First-principles data

We ran DFT (PBEsol) on GeN4SiZr (Pm) and found that its mean distance from the Zr site to its 4 nearest neighbours is 2.024 Å. We ran DFT (PBEsol) on O6SnZr2 (C2) and found that its mean distance from the Zr site to its 4 nearest neighbours is 1.951 Å.